First-principles data

amorphous Ga-Zn mixed oxide with a molar Ga-to-Zn ratio of 1:1, Zn atom (with a share of the trapped electrons; neighbours O at 1.92, 2.04 and 2.37 Å; nearest metal Ga at 2.51 Å; 3.38 Å from the defect) at interstitial H (charge -1; as a hydroxyl; nearest metals Zn at 2.5 Å, Ga at 2.5 Å, Zn at 2.5 Å, Ga at 2.6 Å and Ga at 3.0 Å)
functional: DFT (r2SCAN)
remark: a learned potential made the glass; metals trap two of the electrons; includes a lasting rearrangement of the glass
gain of s electrons in the atom's sphere (relative to the same atom without the defect): 0.12

a-In–Ga–Zn–O with cation ratio In:Ga:Zn = 1:4:1, In atom (with a share of the trapped electrons; neighbours O at 2.14, 2.23, 2.42 and 2.47 Å; nearest metal Zn at 2.71 Å; 4.24 Å from the defect) at interstitial H (charge -1; as a hydroxyl; nearest metals Ga at 2.4 Å, Zn at 2.5 Å, Ga at 2.8 Å, In at 2.8 Å and Zn at 3.0 Å)
functional: DFT (r2SCAN)
remark: a learned potential made the glass; metals trap two of the electrons, and in HSE06 such forms are almost never as stable as charge +1
gain of s electrons in the atom's sphere (relative to the same atom without the defect): 0.26

a-In–Ga–Zn–O with cation ratio In:Ga:Zn = 2:1:1, In atom (with a share of the trapped electrons; neighbours O at 2.10, 2.10, 2.21, 2.32 and 2.33 Å; nearest metal In at 2.89 Å; 2.29 Å from the defect) at an O vacancy (charge 0; the missing O was bonded to 3 In and 1 Zn; nearest metals In at 1.8 Å, Zn at 2.1 Å, In at 2.3 Å, In at 2.3 Å and Ga at 3.3 Å)
functional: DFT (r2SCAN)
remark: a learned potential made the glass
gain of s electrons in the atom's sphere (relative to the same atom without the defect): 0.06

amorphous Ga-Zn mixed oxide with a molar Ga-to-Zn ratio of 1:5, Zn atom (with a share of the trapped electrons; neighbours O at 1.93 and 1.96 Å; H at 2.05 Å; nearest metal Zn at 2.35 Å; 1.82 Å from the defect) at an O vacancy with one H 2.6 Å away (charge -1; as H on metal; the missing O was bonded to 1 Ga and 2 Zn; the metals nearest to the vacant site are Zn at 1.4 Å, Zn at 1.5 Å, Zn at 1.8 Å, Ga at 2.5 Å and Zn at 2.9 Å)
functional: DFT (r2SCAN)
remark: a learned potential made the glass; it may ionize in a larger cell; metals trap two of the electrons, and in HSE06 such forms are almost never as stable as charge +1
gain of s electrons in the atom's sphere (relative to the same atom without the defect): 0.12

amorphous InGaZnO₄ quenched at 270 K/ps, In atom (with a share of the trapped electrons; neighbours O at 2.14, 2.24, 2.25 and 2.29 Å; nearest metal Ga at 2.77 Å; 2.11 Å from the defect) at an O vacancy holding one H (charge -1; as H on metal; the missing O was bonded to 1 In, 1 Ga and 2 Zn; nearest metals Ga at 1.7 Å, Zn at 1.9 Å, In at 2.1 Å, Zn at 2.2 Å and Zn at 3.4 Å)
functional: DFT (r2SCAN)
remark: a learned potential made the glass; metals trap two of the electrons, and in HSE06 such forms are almost never as stable as charge +1
gain of s electrons in the atom's sphere (relative to the same atom without the defect): 0.11

amorphous In-Ga mixed oxide with a molar In-to-Ga ratio of 1:2, In atom (with a share of the trapped electrons; neighbours O at 2.12, 2.14, 2.14, 2.15 and 2.40 Å; nearest metal Ga at 2.68 Å; 2.22 Å from the defect) at an O vacancy (charge 0; the missing O was bonded to 1 In and 2 Ga; nearest metals Ga at 1.2 Å, In at 2.2 Å, Ga at 2.6 Å, Ga at 2.8 Å and Ga at 3.5 Å)
functional: DFT (r2SCAN)
remark: a learned potential made the glass
gain of s electrons in the atom's sphere (relative to the same atom without the defect): 0.07

a-In–Ga–Zn–O with cation ratio In:Ga:Zn = 10:1:1, Ga atom (with a share of the trapped electrons; neighbours O at 1.85, 1.90 and 1.94 Å; nearest metal Ga at 2.67 Å; 1.68 Å from the defect) at an O vacancy (charge 0; the missing O was bonded to 2 Ga and 1 Zn; nearest metals Ga at 1.5 Å, Ga at 1.7 Å, Zn at 2.1 Å, Ga at 3.2 Å and In at 3.5 Å)
functional: DFT (r2SCAN)
remark: a learned potential made the glass; it may ionize in a larger cell
gain of s electrons in the atom's sphere (relative to the same atom without the defect): 0.10

amorphous In-Zn mixed oxide with a molar In-to-Zn ratio of 1:5, Zn atom (with a share of the trapped electrons; neighbours O at 1.95, 1.95 and 2.07 Å; nearest metal In at 2.68 Å; 1.95 Å from the defect) at an O vacancy (charge 0; the missing O was bonded to 2 In and 2 Zn; nearest metals In at 1.2 Å, Zn at 2.0 Å, In at 2.5 Å, Zn at 2.7 Å and Zn at 3.6 Å)
functional: DFT (r2SCAN)
remark: a learned potential made the glass
gain of s electrons in the atom's sphere (relative to the same atom without the defect): 0.05

a-In–Ga–Zn–O with cation ratio In:Ga:Zn = 1:2:1, Ga atom (with a share of the trapped electrons; neighbours O at 1.88, 1.89 and 1.93 Å; nearest metal Zn at 2.51 Å; 1.76 Å from the defect) at an O vacancy (charge 0; the missing O was bonded to 2 In and 1 Ga; nearest metals Zn at 1.5 Å, Ga at 1.8 Å, In at 2.2 Å, In at 2.4 Å and In at 3.7 Å)
functional: DFT (r2SCAN)
remark: a learned potential made the glass
gain of s electrons in the atom's sphere (relative to the same atom without the defect): 0.08

a-In–Ga–Zn–O with cation ratio In:Ga:Zn = 2:3:1, In atom (with a share of the trapped electrons; neighbours O at 2.15, 2.23, 2.23 and 2.38 Å; nearest metal Ga at 2.70 Å; 1.59 Å from the defect) at an O vacancy with one H 2.5 Å away (charge -1; as H on metal; the missing O was bonded to 2 In, 1 Ga and 1 Zn; the metals nearest to the vacant site are In at 1.6 Å, Ga at 1.7 Å, Zn at 2.3 Å, In at 2.6 Å and In at 3.5 Å)
functional: DFT (r2SCAN)
remark: a learned potential made the glass; metals trap two of the electrons, and in HSE06 such forms are almost never as stable as charge +1
gain of s electrons in the atom's sphere (relative to the same atom without the defect): 0.14

amorphous In-Ga mixed oxide with a molar In-to-Ga ratio of 2:1, In atom (with a share of the trapped electrons; neighbours O at 2.08, 2.25, 2.28, 2.28 and 2.29 Å; nearest metal In at 3.01 Å; 2.08 Å from the defect) at an O vacancy (charge 0; the missing O was bonded to 3 In and 1 Ga; nearest metals In at 2.0 Å, In at 2.1 Å, In at 2.1 Å, Ga at 2.3 Å and Ga at 4.0 Å)
functional: DFT (r2SCAN)
remark: a learned potential made the glass; it may ionize in a larger cell
gain of s electrons in the atom's sphere (relative to the same atom without the defect): 0.08

a-In–Ga–Zn–O with cation ratio In:Ga:Zn = 3:1:2, In atom (with a share of the trapped electrons; neighbours O at 2.08, 2.14, 2.19, 2.29 and 2.43 Å; nearest metal Ga at 2.85 Å; 2.31 Å from the defect) at an O vacancy (charge 0; the missing O was bonded to 3 In and 1 Ga; nearest metals In at 1.5 Å, Ga at 1.8 Å, In at 2.3 Å, In at 2.4 Å and Zn at 3.0 Å)
functional: DFT (r2SCAN)
remark: a learned potential made the glass; it may ionize in a larger cell
gain of s electrons in the atom's sphere (relative to the same atom without the defect): 0.05